First-principles data

| formula | space group | method | remark | result |
|---|---|---|---|---|
| CdCu4In | F-43m | r²SCAN+D3(BJ) | - | density of states within about 0.2 eV of the Fermi energy 0.385 states/eV per atom |
| Rh5Ag | Cmmm | r2SCAN | - | density ρ 12.07 g/cm³; average distance from each atom to its closest neighbor 2.666 Å; lattice parameter a 3.850 Å; unit-cell parameter b 11.59 Å; unit cell dimension c 3.838 Å; mean distance between the silver site and the 12 closest atoms 2.749 Å |
| Cs2Ca2PAs | P4mm | MGGAC | - | hole effective mass mh* harmonically averaged over directions 1.348 m_0; median optical transition energy 4.899 eV |
| Hg7S2Te5 | R3m | HSE06 | doubtful: it includes the strain energy of another functional's geometry | E_f -0.22 eV per atom |